1. SiGe (F-43m) at 6.25% Tl occupancy of the Si site (1.5×10²¹ Tl atoms per cm³), ordered-alloy model without spin-orbit coupling, periodic arrangement of neutral dopant atoms, undoped bulk r2SCAN cell dimensions: HSE06 on r²SCAN geometries (remark: not checked against measurements) number of free holes per dopant 1, calculated band gap of the undoped host 1.091 eV
2. Si (Fd-3m) with Ga on 3.12% of the Si sites (1.5×10²¹ cm⁻³), periodic array of neutral dopants, at the undoped r2SCAN lattice, no spin-orbit coupling: LAK on r²SCAN geometries (remark: not checked against measurements) number of free holes per dopant 1
3. diamond-cubic Si (Fd-3m) with 3.12% of its atoms replaced by In (1.5×10²¹ cm⁻³), neutral dopants on a regular lattice, r2SCAN cell of the dopant-free crystal, SOC off: TASK on r²SCAN geometries (remark: not checked against measurements) number of free holes per dopant 1
4. P-substituted 2H-WS2 (P63/mmc, 1.56% of S replaced, N_P = 5.7×10²⁰ cm⁻³), layered crystal in bulk form, neutral dopant superlattice, r2SCAN+rVV10 cell parameters of the undoped host, SOC excluded: TASK on r²SCAN+rVV10 geometries (remark: not checked against measurements) number of free holes per dopant 1
5. Nb-substituted 2H-MoTe2 (P63/mmc, 3.12% of Mo replaced, N_Nb = 4.1×10²⁰ cm⁻³), layered crystal in bulk form, neutral dopant superlattice, r2SCAN+rVV10 cell parameters of the undoped host, SOC excluded: r²SCAN on r²SCAN+rVV10 geometries (remark: not checked against measurements) number of free holes per dopant 1
6. GaAs (F-43m) with Zn replacing 3.7% of the Ga atoms (8.1×10²⁰ cm⁻³), neutral dopants on a regular lattice, r2SCAN cell of the dopant-free crystal, SOC off: LAK on r²SCAN geometries (remark: not checked against measurements) number of free holes per dopant 1
7. As-substituted 2H-WS2 (P63/mmc, 1% of S replaced, N_As = 3.7×10²⁰ cm⁻³), layered crystal in bulk form, neutral dopant superlattice, r2SCAN+rVV10 cell parameters of the undoped host, SOC excluded: r²SCAN on r²SCAN+rVV10 geometries (remark: not checked against measurements) number of free holes per dopant 1
8. Ga-doped 4H-SiC (P6₃mc, 1.56% of Si sites substituted, 7.6×10²⁰ cm⁻³), periodically repeated neutral dopants, h site coordinated by 4 C, r2SCAN lattice constants of the pristine host, site symmetry 3m, no SOC: TASK on r²SCAN geometries (remark: not checked against measurements; another form is close in energy, and other methods may prefer it) number of free holes per dopant 1
9. B-doped Si3Ge (P-4m2, 6.25% of Ge sites substituted, 7.5×10²⁰ cm⁻³), ordered-alloy model without spin-orbit coupling, periodic arrangement of neutral dopant atoms, undoped bulk r2SCAN cell dimensions: TASK on r²SCAN geometries (remark: not checked against measurements) number of free holes per dopant 1
10. crystalline germanium (Fd-3m) with 6.8×10²⁰ cm⁻³ of gallium impurities occupying 1.56% of the lattice sites, periodic neutral impurities, r2SCAN lattice of the undoped host, spin-orbit coupling neglected, conduction band minimum taken at the L point: HSE06 on r²SCAN geometries (remark: not checked against measurements) number of free holes per dopant 1
11. 2H-MoS2 (P63/mmc) with Ta on 2% of the Mo sites (3.7×10²⁰ cm⁻³), bulk layered crystal, periodic array of neutral dopants, at the undoped r2SCAN+rVV10 lattice, no spin-orbit coupling: r²SCAN on r²SCAN+rVV10 geometries (remark: not checked against measurements) number of free holes per dopant 1
12. P-substituted 2H-WS2 (P63/mmc, 1% of S replaced, N_P = 3.7×10²⁰ cm⁻³), layered crystal in bulk form, neutral dopant superlattice, r2SCAN+rVV10 cell parameters of the undoped host, SOC excluded: TASK on r²SCAN+rVV10 geometries (remark: not checked against measurements) number of free holes per dopant 1
13. InAs (F-43m) with C replacing 1.56% of the As atoms (2.8×10²⁰ cm⁻³), periodically arranged neutral impurities, cell dimensions from r2SCAN+rVV10 for the undoped crystal, no spin-orbit interaction: DFT (r2SCAN) (remark: not checked against measurements) number of free holes per dopant 1
14. GaAs (F-43m) with Cd replacing 3.12% of the Ga atoms (6.9×10²⁰ cm⁻³), neutral dopants on a regular lattice, r2SCAN cell of the dopant-free crystal, SOC off: TASK on r²SCAN geometries (remark: not checked against measurements) number of free holes per dopant 1
15. InAs (F-43m) with Mg replacing 3.12% of the In atoms (5.6×10²⁰ cm⁻³), periodically arranged neutral impurities, cell dimensions from r2SCAN+rVV10 for the undoped crystal, no spin-orbit interaction: LAK on r²SCAN geometries (remark: not checked against measurements) number of free holes per dopant 1
16. 2H-MoTe2 (P63/mmc) with Ta on 3.12% of the Mo sites (4.1×10²⁰ cm⁻³), bulk layered crystal, periodic array of neutral dopants, at the undoped r2SCAN+rVV10 lattice, no spin-orbit coupling: LAK on r²SCAN+rVV10 geometries (remark: not checked against measurements) number of free holes per dopant 1
17. crystalline germanium (Fd-3m) with 3.4×10²⁰ cm⁻³ of aluminum impurities occupying 0.781% of the lattice sites, periodic neutral impurities, r2SCAN lattice of the undoped host, spin-orbit coupling neglected, conduction band minimum taken at the L point: DFT (r2SCAN) (remark: not checked against measurements) number of free holes per dopant 1
18. crystalline silicon (Fd-3m) with 9.2×10²⁰ cm⁻³ of boron impurities occupying 1.85% of the lattice sites, neutral dopants on a regular lattice, r2SCAN cell of the dopant-free crystal, SOC off: LAK on r²SCAN geometries (remark: not checked against measurements) number of free holes per dopant 1
19. InP (F-43m) at 6.25% Ge occupancy of the P site (1.2×10²¹ Ge atoms per cm³), periodically arranged neutral impurities, cell dimensions from r2SCAN+rVV10 for the undoped crystal, no spin-orbit interaction: TASK on r²SCAN geometries (remark: not checked against measurements) number of free holes per dopant 1
20. crystalline germanium (Fd-3m) with 6.8×10²⁰ cm⁻³ of boron impurities occupying 1.56% of the lattice sites, periodic neutral impurities, r2SCAN lattice of the undoped host, spin-orbit coupling neglected, conduction band minimum taken at the L point: TASK on r²SCAN geometries (remark: not checked against measurements) number of free holes per dopant 1
21. cubic SiC (3C, F-43m) doped with 4.5×10²⁰ cm⁻³ Ga (0.926% of the Si sites), neutral dopants on a regular lattice, r2SCAN cell of the dopant-free crystal, SOC off: LAK on r²SCAN geometries (remark: not checked against measurements) number of free holes per dopant 1
22. cubic SiC (3C, F-43m) doped with 7.6×10²⁰ cm⁻³ Al (1.56% of the Si sites), neutral dopants on a regular lattice, r2SCAN cell of the dopant-free crystal, SOC off: LAK on r²SCAN geometries (remark: not checked against measurements) number of free holes per dopant 1
23. SiGe (F-43m) at 6.25% Ga occupancy of the Si site (1.5×10²¹ Ga atoms per cm³), ordered-alloy model without spin-orbit coupling, periodic arrangement of neutral dopant atoms, undoped bulk r2SCAN cell dimensions: HSE06 on r²SCAN geometries (remark: not checked against measurements) number of free holes per dopant 1, calculated band gap of the undoped host 1.091 eV
24. crystalline silicon (Fd-3m) with 9.2×10²⁰ cm⁻³ of aluminum impurities occupying 1.85% of the lattice sites, neutral dopants on a regular lattice, r2SCAN cell of the dopant-free crystal, SOC off: LAK on r²SCAN geometries (remark: not checked against measurements) number of free holes per dopant 1